First-principles data

[r2SCAN] low-density amorphous InGaZnO4 (mass density 5.53 g/cm³) containing an H_i defect, charge state -1, OH group bound to Ga (1.87 Å) and In (2.24 Å) through O, H···O distance to the next O 1.6 Å (remark: a learned potential made the glass; this method's wavenumbers just missed their lab check): harmonic ν(O-H) = 2703 cm-1, r(O–H) = 1.019 angstrom, Bader charge on H = 0.62 e